compound	space group	system	functional	a-axis length [Å]	average of the 8 shortest interatomic distances from the doping site [Å]	ΔV/V (per-atom volumes) [%]
YPtBi	F-43m	Co substituting for Pt, 1 in 8	r2SCAN	6.677	2.815	-1.282